r2SCAN run on Mg7SnSb8F40 [P1], (110) surface finished: specific surface energy = 0.33 J/m²
r2SCAN run on Ba4CaZnSi8B4O28 [Cm], (001) surface finished: specific surface energy = 1.15 J/m²
r2SCAN run on LaRhC2 [P41], (110) surface finished: specific surface energy = 1.19 J/m²
r2SCAN+rVV10 run on realgar (As4S4) [P21/c], (010) surface finished: specific surface energy = 0.16 J/m²
r2SCAN run on Er2GaAl3 [R-3m, #166], (20-25) face finished: specific surface energy = 1.44 J/m²
r2SCAN run on CaGeO3 [I41/a], (100) surface finished: specific surface energy = 2.01 J/m²
r2SCAN run on Sn5Te6 [C2/m, #12], (110) face finished: specific surface energy = 0.20 J/m²
r2SCAN run on Ba2La2O5 [Pnma, #62], (001) face (remark: perhaps lowered by a distortion) finished: specific surface energy = 0.71 J/m²
r2SCAN+rVV10 run on Ca2LaGeN [P4/mmm, #123], (101) face finished: specific surface energy = 1.06 J/m²
r2SCAN run on LaCO [C2/m, #12], (11-1) face finished: specific surface energy = 0.61 J/m²
r2SCAN+rVV10 run on phosphorus trioxide [I-43m, #217], (311) face (remark: perhaps lowered by a distortion) finished: specific surface energy = 0.07 J/m²
r2SCAN run on Lu8Y7TiO18(O2)7 [P1, #1], (001) face (remark: may be polar) finished: specific surface energy = 1.38 J/m²
r2SCAN run on Ba2ReN3 [Cmce], (101) surface finished: specific surface energy = 0.51 J/m²
r2SCAN+U run on scandium vanadate [Cmcm, #63], (010) face finished: specific surface energy = 0.79 J/m²
r2SCAN run on Mg2Ni4C [Fd-3m, #227], (100) face, spin polarisation off (remark: perhaps lowered by a distortion) finished: specific surface energy = 0.69 J/m²
r2SCAN run on Ba2Pd5Sn3 [Ibam, #72], (021) face (remark: perhaps lowered by a distortion) finished: specific surface energy = 0.80 J/m²
vdW-DF-cx run on mitrofanovite Pt3Te4 [R-3m, #166], (0001) face finished: specific surface energy = 0.37 J/m²
RPBE run on Mn2Co3Al [Cmmm, #65], (131) face finished: specific surface energy = 2.15 J/m²
r2SCAN run on orthorhombic TaNi3, (012) face, spin polarisation off finished: specific surface energy = 2.71 J/m²
r2SCAN run on iron monoaluminide [P4/mmm, #123], (102) face finished: specific surface energy = 2.11 J/m²
r2SCAN+rVV10 run on InGaN2 [I-42d, #122], (102) face finished: specific surface energy = 1.94 J/m²
r2SCAN+rVV10 run on Cd2Ge2SbAs3 [C2, #5], (30-1) face finished: specific surface energy = 0.67 J/m²
r2SCAN run on Sr5Al3F19 [I4/m, #87], (110) face finished: specific surface energy = 0.71 J/m²
r2SCAN run on ZrGaGe [Cmcm, #63], (010) face finished: specific surface energy = 1.13 J/m²